First-principles data

[r2SCAN meta-GGA] ScMn2C2 (space group Fddd), C 1s core level, reference: graphite, in space group 194: Fermi-level-referenced binding energy (BE) = 283.02 eV, core-level shift (CLS) = -1.38 eV, initial-state contribution to the binding energy shift = -0.08 eV, final-state contribution to the core-level shift = -1.30 eV
[r2SCAN meta-GGA] RbGe3TaO9 (space group P-6c2) (remark: signs depend on the cell's orientation): SHG coefficient d22 = -0.14 pm/V
[HSE06 + SOC] delafossite AgRhO2, electrons in the conduction band: S at carrier concentration 1e+18 cm⁻³ and T = 300 K = -566 μV/K, S at carrier concentration 1e+19 cm⁻³ and T = 300 K = -368 μV/K, S at carrier concentration 1e+20 cm⁻³ and T = 300 K = -182 μV/K, S at carrier concentration 1e+21 cm⁻³ and T = 300 K = -54 μV/K
[r2SCAN meta-GGA] sulvanite copper niobium sulfide: dominant Raman mode frequency = 411 cm-1, percentage contribution of the strongest mode to the total integrated Raman intensity = 50, scattering efficiency of the strongest Raman line = 1900 ×10⁻⁹ per cm per sr, sum of the scattering efficiencies of all Raman lines = 3800 ×10⁻⁹ per cm per sr, mean ε_∞ = 6.12